First-principles data

crystal; system; theory; remark; reaction energy of polarization switching, E_final − E_initial, without dopant rearrangement [meV per formula unit]; half of the polarisation reversal 2P_s along the c-axis [μC/cm²]
polar orthorhombic (Pca21) ZrO2 with Ca on 3.12% of the cation sites and Nb on 6.25% of the cation sites; stress-free, one quasi-random Zr29Nb2CaO64 cell, uniform polarization reversal through the tetragonal structure; LDA; not checked against measurements; -2.9; 56.8
polar Pca2₁ HfO2 with cation-site Y and anion-site H fractions of 3.12% and 1.56% respectively; all stresses relaxed to zero, one SQS model Hf31YO63H, homogeneous (not domain-wall) switching with polar and spacer layers swapped; LDA; not checked against measurements; 11.4; 55.4
polar orthorhombic (Pca21) ZrO2 with Se on 3.12% of the anion sites; stress-free, Zr32O62Se2 cell, uniform polarization reversal through the tetragonal structure; PBEsol; "not checked against measurements; the tetragonal structure is no minimum here, so the path may pass by others"; 0.0; 62.7
Pca2₁ ZrO2 with Zn on 6.25% and W on 6.25% of the cation sites; all stresses relaxed to zero, one SQS model Zr28Zn2W2O64, homogeneous (not domain-wall) switching with polar and spacer layers swapped; PBEsol; not checked against measurements; 7.6; 52.9
Pca2₁ ZrO2 with Sr on 3.12% and Nb on 6.25% of the cation sites; cell relaxed to zero stress, single Zr29Nb2SrO64 SQS, all units switched together via the tetragonal structure; PBEsol; not checked against measurements; -4.8; 54.2
polar orthorhombic (Pca21) ZrO2 with N on 1.56% of the anion sites and Cl on 1.56% of the anion sites; uniform switching with interconversion of polar and spacer layers, Zr32O62NCl supercell, no external stress; r2SCAN; not checked against measurements; 34.8; 46.7